{"compound": "C-type Dy2O3", "system": "Au on Dy's site, on the 24d site with 6 O neighbours at a mean 2.28 Å", "method": "DD-RSH-CAM", "remark": "spin-orbit coupling matters here, and is left out; less sure for a partly filled d or f shell; the host's gap may be too wide", "transition level ε(+/0) measured from the VBM [eV]": 2.10, "transition level ε(+/0) measured down from the CBM [eV]": 4.63, "transition level ε(0/2−) measured from the VBM [eV]": 3.66, "transition level ε(0/2−) measured down from the CBM [eV]": 3.06, "transition level ε(2−/4−) measured from the VBM [eV]": 6.23, "transition level ε(2−/4−) measured down from the CBM [eV]": 0.49}
{"compound": "4H-silicon carbide", "space_group": "#186", "system": "complex of an O interstitial and the C self-interstitial (Oᵢ–Cᵢ), total magnetic moment 1 μB for q = +1 and 0 μB for q = 0", "method": "HISS", "remark": "this method missed its lab check", "transition level ε(+/0) measured from the VBM [eV]": 2.38, "transition level ε(+/0) measured down from the CBM [eV]": 1.30}
{"compound": "alpha-Al2O3", "space_group": "R-3c", "system": "F on O's site next to interstitial H, net spin 1 μB at charge +1 and 0 μB at charge 0", "method": "HISS", "remark": "one charge is never the lowest (negative U); this method missed its lab check", "transition level ε(+/0) measured from the VBM [eV]": 4.64, "transition level ε(+/0) measured down from the CBM [eV]": 4.81}
{"compound": "wurtzite gallium(III) nitride", "space_group": "#186", "system": "complex of a P-for-N substitution and a Fe-for-Ga substitution (P_{N}–Fe_{Ga}), minimum-energy configuration at every charge state", "method": "r²SCAN", "remark": "not checked against measurements", "transition level ε(0/−) measured from the VBM [eV]": 2.28, "pressure coefficient of ε(0/-1) − EV [meV/GPa]": 5, "d[EC − ε(0/-1)]/dP [meV/GPa]": 31}